First-principles data

hexagonal HgO (+4.5% (11-20) biaxial strain, out-of-plane dimension fixed) was studied in HSE06+D3(BJ), where its calculated direct band gap equals 3.091 eV, its E$_{strained}$ − E$_{unstrained}$ equals 14.37 meV per atom and its mean biaxial stress (tension positive) equals 2.752 GPa.
In$_{4}$GaP$_{4}$As in I-4m2, No. 119 was studied in DSH, where its calculated direct band gap equals 1.312 eV.